DFT results

Task: estimate the r²SCAN result for MgVI4 (P2/m).
Answer: maximum local spin moment 2.558 μB

Q: What does GGA-PBEsol give for Sc2Ti2Sn2O (scandium titanium tin oxide) (I4/mmm)?
A: The near-Fermi-level density of states (DOS, window half-width ≈ 0.4 eV) is 0.827 states/eV per atom.

Q: What does r²SCAN give for ordered In1.5Al0.5NP (Pmm2)?
A: The unit-cell parameter a is 3.692 angstrom, the lattice constant b is 7.656 angstrom and the lattice parameter c is 5.290 angstrom.

Q: What does r2SCAN+D3(BJ) give for Ba2SrB2O6 (C2/m) (remark: doubtful: it includes the strain energy of another functional's geometry)?
A: The ΔE_f is -3.12 eV atom⁻¹.